Computed values

| formula | space group | case | method | remark | result |
|---|---|---|---|---|---|
| InGaZnO4 with an amorphous structure | - | In atom (bonded to 5 O at 2.06 to 2.20 Å), defect-free, quenched sample 5 | HSE06 on r2SCAN geometries | such values missed their lab check, which had only other elements; a learned potential made the glass; the sign means little, as η is near 1 | ¹¹⁵In quadrupolar coupling constant C_Q -79 MHz |
| amorphous Ga-Zn oxide (Ga:Zn = 5:1) | - | O atom (bonded to 3 Ga and 1 Zn at 1.95 to 2.21 Å), defect-free, quenched sample 1 | LAK on r2SCAN geometries | such values missed their lab check; a learned potential made the glass | nuclear quadrupole coupling constant C_Q of ¹⁷O 3.16 MHz |
| C at the Mo(110)/TiN(111) coincidence interface with Ti-terminated TiN | - | one solute atom per 0.98 nm², matched at 14:13 surface cells, rotated by 0.8°, TiN strained by 0.2% and -2.7% | PBEsol | the same calculation in r2SCAN missed its lab check; an idealized interface, with no sites tried inside the TiN | change in Griffith work of interfacial separation per solute atom (Rice-Wang, negative if embrittling), solute on the molybdenum fracture surface 0.77 eV |
| B at the Σ19 (116)[1-10] symmetric tilt grain boundary in bcc Mo | - | 1.63 solute atoms per nm² | PBEsol | the same calculation in r2SCAN missed its lab check | segregation energy at the most stable site, relative to the most stable site in bulk Mo (negative = bound) -3.40 eV |
| SiH(NMe2)3 adsorbed on bare Ge(100), with buckled dimers (p(2×2)) | - | coverage 0.78 per nm², intact | r2SCAN+rVV10 | this method missed its lab check | binding energy to the surface (negative if bound) -1.58 eV |
| α-cristobalite SiO2(101) with a single-silanol density of 4.9 nm⁻² | - | band of the Hf-Cl stretch of Cl bonded to Hf (one mode per cell) at the reacting site after the step O-HfCl3* + NH3 → O-HfCl2(NH2)* + HCl (earlier: HfCl4 binds at O-H and loses Cl as HCl), 1.6 nm² cell | r2SCAN+rVV10 | the product may have lower forms | ⟨d⟩ of the stretching bonds 2.332 Å; longitudinal Cartesian force constant between the bonded atoms 13.6 eV/Å² |
| Mg at the (10-11)[1-210] symmetric tilt grain boundary in hcp Ru | - | substituting for Ru, 1.52 solute atoms per nm² | PBEsol + Landauer transport | the same calculation in r2SCAN missed its lab check on pure metals' clean boundaries; may not be converged | added area-specific resistance vs. the undoped boundary 0.204 fΩ m²; specific resistance 0.487 fΩ m²; average probability of electron reflection 44.1 %; Landauer conductance divided by cross-sectional area 0.9043 ×10¹⁵ S/m² |
| amorphous HfO2 with 6.7 OH per 100 Å² of surface | - | reaction O-H* + Ru(EtCp)(NC4H4) → O-Ru(NC4H4)* + EtCpH (Ru(EtCp)(NC4H4) = (ethylcyclopentadienyl)(pyrrolyl)ruthenium), 1.19 nm² cell | optB88-vdW//r2SCAN+rVV10 | r2SCAN+rVV10 missed its lab check on barriers; one patch of a glass that a learned potential made | activation barrier from the adsorbed state 2.27 eV; TS energy relative to separated reactants 0.30 eV |
| the gas-phase ligand exchange BBr3 + SiH2Cl2 → BBr2Cl + SiH2BrCl | - | - | PBE0-D3(BJ)//ωB97X-D3(BJ) | not checked against measurements | enthalpy of reaction at 298 K -6.7 kJ mol⁻¹ |
| isolated system of one neutral gallium atom and one neutral niobium atom | - | lowest electronic state found, head-on collision, by centre-of-mass energy | scalar-relativistic PBE0 | not checked against measurements | minimum approach distance at an energy of 1000 eV 0.612 Å; minimum approach distance at an energy of 3000 eV 0.434 Å |
| Ir | Fm-3m | under a constant hydrostatic pressure of 4 GPa, in tension along [111], other stresses relaxed, stress and strain counted from the hydrostatic state | RPBE | not checked against measurements; in r2SCAN an instability sets in before the peak | tensile σ_ideal (first true-stress peak) 47.2 GPa; nominal tensile strain at the stress maximum 17.5 % |
| monoclinic ZrO2 | P2_1/c | Ru-for-Zr substitution (Ru_Zr), charge -2 | r2SCAN | such values missed their lab check | initial-state O 1s BE shift vs. pristine bulk (one atom, 2.9 Å from defect center) -0.94 eV; initial-state O 1s BE shift vs. pristine bulk (one atom, 3.4 Å from defect center) -0.29 eV; initial-state O 1s BE shift vs. pristine bulk (one atom, 3.7 Å from defect center) -0.31 eV |
| MgCp2 adsorbed on bare Cu(111) | - | coverage 1.14 per nm², intact | rev-vdW-DF2 | partly dissociated, with a bond stretched by over 18%; at best metastable, as a reacted form is lower in r2SCAN+rVV10 | length of the shortest adsorbate-to-surface Mg-Cu bond 2.61 Å |
| H–N bond cleavage in adsorbed NH on Rh(211), leaving H* and N* | - | - | harmonic transition-state theory on r2SCAN+rVV10//rev-vdW-DF2 | the same calculation in rev-vdW-DF2 missed its lab check on barriers; the slab's lower magnetic state isn't used | log10(kf/s⁻¹) at 200 °C 3.2; log10(kf/s⁻¹) at 300 °C 5.0; log10(kf/s⁻¹) at 400 °C 6.2; log₁₀(k_−1/s⁻¹), reverse step, per site with θ = 1 for each reacting adsorbate, T = 300 °C 1.9 |
| zincblende AlN with 66.7% Ga cation substitution | - | stress-free, one quasi-random Ga32Al16N48 cell | HSE06 on r2SCAN+rVV10 geometries | this method missed its lab check | theoretical energy gap (counting any defect levels) 3.81 eV |
| Ti2Cd | I4/mmm | r2SCAN structure | HSE06 | - | Fermi velocity averaged over the Fermi surface 4.94 ×10⁵ m/s |